Calculated properties

crystal; space group; system; theory; remark; result
AgPdAuF6; P42nm; (100) surface, ending in F over 2 F; r2SCAN; -; displacement of surface fluorine atoms away from the middle of the slab -0.03 Å
AgHg2AlSe4; I-42m; Al vacancy, in the growth that favours it most; r²SCAN+rVV10 with HSE06 band edges; -; "formation energy (charge +3, Fermi level at VBM) 0.71 eV; formation energy (charge 0, Fermi level at VBM) 1.67 eV; formation energy (charge -3, Fermi level at VBM) 4.05 eV"
sillenite-type Bi12SiO20; -; point defect Pb_Bi; HSE06; -; "E(+1/-1) - E_VBM 0.88 eV; E_CBM - E(+1/-1) 2.73 eV"
Mg4Nb2O9; P-3c1; O vacancy, site 6f at 0.29 0 0.25; HSE06; further charges may be stable; "E(+2/+1) - E_VBM 3.18 eV; E_CBM - E(+2/+1) 2.09 eV; E(+1/0) - E_VBM 3.62 eV; E_CBM - E(+1/0) 1.65 eV"
tetragonal Ir5Sn7; I4mm; (110) surface plane, terminated by a half-occupied layer of Sn over Sn; r2SCAN; -; mean of the two principal surface stresses (tension positive) 1.2 N/m
tetragonal Ga2AlSb3; I-4m2; point defect Sb_Al; r²SCAN+rVV10 with HSE06 band edges; -; "no. of unpaired electrons for defect charge +2 0.00; no. of unpaired electrons for defect charge +1 1; no. of unpaired electrons for defect charge 0 0.00"
CsRbPtH2; R3m; H vacancy, site 3a at 0 0 0.83; r²SCAN+rVV10 with HSE06 band edges; -; "zero-phonon line energy E_ZPL for capture of an electron by the defect with charge +1 2.00 eV; lattice relaxation energy for electron capture by the +1 charge state 1.03 eV; mean energy of the phonons coupled to electron capture by a center of charge +1 62 meV; classical energy barrier to non-radiative electron capture by the defect in charge state +1 0.23 eV; Eem (radiative e⁻ capture, initial charge +1) 0.97 eV; PL FWHM (300 K, electron capture, initial charge +1) 0.65 eV"
cristobalite-type BAsO4; -; point defect Mo_As; r²SCAN with HSE06 band edges; -; "E(+1/0) - E_VBM 3.90 eV; E_CBM - E(+1/0) 2.96 eV; E(0/-1) - E_VBM 4.65 eV; E_CBM - E(0/-1) 2.21 eV; E(-1/-2) - E_VBM 5.66 eV; E_CBM - E(-1/-2) 1.20 eV"